Simulation summary

Task: estimate the MS-PBEl result for FeRu4In5 (P4/mmm, No. 123) (at 10 GPa).
Answer: density of states within about 0.2 eV of the Fermi level 0.726 states/eV per atom, spin polarisation near the Fermi level -15.02 % and largest spin moment on one atom 2.361 μB

Q: What does r2SCAN+D3(BJ) give for C2H12N12O4 (C2/c, No. 15)?
A: The computed smallest direct gap is 2.336 eV.

Q: What does r²SCAN give for Y2Sn (P4/nmm)?
A: The elastic constant C33 is 143.1 GPa, the elastic constant C44 is 38.43 GPa, the Poisson's ratio (Hill average) is 0.231, the longitudinal speed of sound in a polycrystal is 4.473 km/s, the transverse speed of sound in a polycrystal is 2.646 km/s and the elastic Debye temperature is 283.4 K.

Task: estimate the HSE12 result for dipotassium trisulfide (K2S3) (Cmc21, No. 36) (+1.6% uniaxial strain along [100]).
Answer: computed smallest direct gap 2.819 eV

Task: estimate the RPA@r2SCAN result for tantalum trialuminide (TaAl3) (Fm-3m, No. 225).
Answer: formation energy 0.24 eV/atom
Experimentally, TaAl3 (I4/mmm) has a formation enthalpy of -0.283 eV/atom (298 K).

Task: estimate the HSE06 result for UAu2Si2 (P4/nmm, No. 129) (remark: not the ground state).
Answer: volume 19.1 Å³/atom

Q: What does PBEsol give for YInRu2O7 (Imma, No. 74) (remark: not the ground state)?
A: The magnetic moment is 0.19 μB/atom.

Q: What does rev-vdW-DF2 give for WHfS4 (P-6m2)?
A: The bulk modulus is 51 GPa.